Simulation summary

ordered Rb0.5Na0.5ZnP (P-3m1), hydrogen at an interstitial site, at the defect's most favorable μ limit | r2SCAN with HSE06 band edges (remark: further charges may be stable) | formation energy with Fermi level at valence band top (charge +1) 0.64 eV | formation energy with Fermi level at valence band top (charge -1) 2.08 eV
Ag3MgF6 (P21/c), (001)-oriented surface, terminated by F over Ag, from the bulk band edges | HSE06 | electron affinity 6.30 eV
TlBiS2 (R-3m), hydrogen at an interstitial site | r2SCAN+rVV10 with HSE06 band edges (remark: further charges may be stable) | transition level above valence band (+1/-1) 0.78 eV | transition level below conduction band (+1/-1) 0.05 eV
Be2C (Fm-3m), Li on Be's site, in the growth that favours it most | r2SCAN with HSE06 band edges | formation energy with Fermi level in mid gap 0.51 eV